Q: What does PBEsol give for W3TaSi8 (Immm)?
A: The ΔHf is -0.46 eV per atom.

Q: What does PBE give for AlBPSb (R3m)?
A: The electron effective mass m* is 0.32 mₑ.

Q: What does PBE+D3(BJ) give for monoclinic indium monoselenide (C2/m) (+3.6% (001) biaxial strain)?
A: The energy difference ΔE with respect to the unstrained lattice is 14.08 meV per atom and the average in-plane stress (tensile positive) is 2.515 GPa.

Q: What does TPSS give for C14 Laves phase NbFe2 (P63/mmc) (-4.5% biaxial strain in the (0001) plane) (remark: doubtful)?
A: The average DOS within approximately ±0.4 eV of the Fermi level is 1.127 states/eV per atom, the spin polarization near EF is 12.01 % and the maximum local spin moment is 1.063 μB.

Q: What does r2SCAN give for Ru3PtNi3Ge4 (P3m1) (-0.75% (0001) biaxial strain)?
A: The average DOS within approximately ±0.4 eV of the Fermi level is 0.666 states/eV per atom.

Q: What does SevenNet-0 (machine-learned potential) give for Mg6N2PSb (P4/mmm) (uniaxial strain ∥ [110]: -2.4%)?
A: The energy difference ΔE with respect to the unstrained lattice is 2.688 meV per atom and the longitudinal stress in uniaxial tension (+) or compression (−) is -2.318 GPa.

Task: estimate the PBE+D3(BJ) result for AlB2As3 (P-6m2).
Answer: crystal density 4.318 g cm⁻³, mean nearest-neighbour (NN) spacing 2.092 angstrom, cell length a 3.382 angstrom, cell length c 21.23 angstrom and avg. NN distance at the As site (3 neighbors) 2.152 angstrom

Task: estimate the PBEsol result for Li3Ag3PAs (P3m1) (pressurized to 5 GPa).
Answer: ΔV/V -6.954 %

Task: estimate the LDA result for RuSi2 (Fm-3m) (in the unit cell of CoSi2).
Answer: average DOS within approximately ±0.2 eV of the Fermi level 0.580 states/eV per atom, Fermi velocity averaged over the Fermi surface 6.525 10⁵ m/s, elastic tensor component C11 359.4 GPa, elastic tensor component C12 399.9 GPa and elastic tensor component C44 -41.73 GPa

Task: estimate the PBE result for Hf4SnGeSi2O16 (P-4m2).
Answer: calculated direct band gap 3.810 eV

Task: estimate the SevenNet-0 (machine-learned potential) result for SrCaSn2O6 (P4/mmm).
Answer: elastic tensor component C44 66.59 GPa, Voigt-Reuss-Hill Poisson ratio ν_VRH 0.268, longitudinal sound velocity vl (polycrystalline) 6.649 km s⁻¹, shear sound speed (polycrystalline) 3.745 km s⁻¹ and Debye temperature from elastic constants 518.8 K

Task: estimate the PBE+U result for VRh3O6 (Cmmm).
Answer: ΔHf -1.45 eV per atom